[DD-r2SCANH] cesium bromide (P63/mmc), P63/mmc before relaxation: theoretical smallest direct gap = 6.953 eV; vs experiment: CsBr (Pm-3m): band gap = 7.3 eV